zinc-blende silicon carbide, Ni atom occupying a Si lattice site (Ni(Si)), 3C polytype, charge +1, spin 1/2, about C3v symmetry, nucleus: Si with 4 C at 1.87 to 1.89 Å, 3.13 Å from the atom with the most spin, mean of 3 alike by DD-PBE0 on HSE06 geometries (remark: the isotropic part lacks core polarization) => ²⁹Si isotropic hf coupling (A_xx + A_yy + A_zz)/3 -11.6 MHz, anisotropic part b of the silicon-29 hyperfine interaction (where A∥ = a + 2b) -2.08 MHz